With PET-OMat-S (machine-learned potential), we obtain for Ag3Cu2In (P-6m2, No. 187) a c44 of 32.25 GPa.
With PBEsol, we obtain for CdZnGe2O6 (R3, No. 146) a cell volume per atom of 10.7 Å³ per atom.